DFT results

When TaMoFe4 [P-3m1] is calculated with DFT (r2SCAN), the formation energy is 0.0 eV/atom.
We ran PET-MAD-S 1.6 (machine-learned potential) on trigonal RbLiGeF$_6$ [No. 149] and found that its formation energy is -3.0 eV/atom.